First-principles data

According to HSE06-D3(BJ)//r2SCAN+rVV10, the reaction O-H* + HfCl4 → O-HfCl3* + HCl at a full inhibitor layer of trimethoxy(propyl)silane (bound by Si(nPr)(OMe)3 + H* → SiC5H13O2* + CH4O; 2.8 per nm²) on amorphous SiO2 with 4.1 OH per nm² (1.45 nm² cell) (remark: not checked against measurements; one patch of a glass that a learned potential made; the slab has a lower form) has a reaction energy (from the separated reactants to the adsorbed products) of -0.07 eV.